Formula & Space group & System & Functional & Result & experiment \\
\hline
In₂GaAl₃P₃As₃ (010) surface & Cm & 6.1-Å-thick slab & DFT-r2SCAN & calculated smallest valence-to-conduction band gap at the same k-point 0.883 eV & - \\
YAlN2 & R3m & (11-20) surface, 5.1 Å film & DFT (LDA) & electron affinity 2.92 eV & - \\
VCr & Pm-3m & - & DFT-PBEsol & near-Fermi-level density of states (DOS, window half-width ≈ 0.4 eV) 0.892 states/eV per atom; ħω_p (directional average) 7.502 eV; orientationally averaged ρλ figure of merit 5.617 10⁻¹⁶ Ω m² & - \\
Ti3IrSi4 & Pm & Ag substituting for Ir, 1 in 4 & DFT (LDA) & near-Fermi-level density of states (DOS, window half-width ≈ 0.4 eV) 0.553 states/eV per atom & - \\
corundum-type In2O3 & R-3c & (0001) surface, 4.8 Å film & PBE+D3(BJ) & ionization potential 5.60 eV & In2O3 (Ia-3): ionisation energy = 8.15 eV \\
δ′-NbN & P63/mmc & (10-10) surface, 10.2 Å film & DFT-PBEsol & near-Fermi-level density of states (DOS, window half-width ≈ 0.2 eV) 0.504 states/eV per atom & - \\
ordered AlAs₀.₄Sb₀.₆ (100) surface & I-4m2 & 4.2-Å-thick slab & LAK & calculated VBM–CBM gap 1.67 eV & - \\
HfMoCN & P3m1 & Sn substituting for Mo, 11.1% Sn & DFT (LDA) & lattice constant a 2.980 Å; length of lattice vector c 5.707 Å; average nearest-neighbor distance at the 6-coordinate dopant site 2.328 Å; volume change per atom 1.983 % & - \\
argutite (germania) & - & (001)-oriented surface, 4.4-Å-thick slab & DFT-PBEsol & electron affinity 6.34 eV & - \\
NbWS₄ & - & 2D form & GFN1-xTB (tight binding) & near-Fermi-level density of states (DOS, window half-width ≈ 0.4 eV) 0.573 states/eV per atom & - \\
TiSi (titanium monosilicide) & Cmmm & - & DFT-PBEsol & V/N 14.1 Å³/atom & - \\
Bi2InSb3Te9 & Cm & sheet, 2 layers & PBE+D3(BJ) & average nearest-neighbour interatomic distance 3.009 Å; thickness t measured between outermost atomic centres 17.52 Å; mean spacing of neighbouring layers 10.02 Å & - \\